When Ti7C3N4 [I4mm] (at 1.5 GPa) is calculated with LAK, the mean density of states in a window of roughly ±0.4 eV centred on EF is 0.316 states/eV per atom.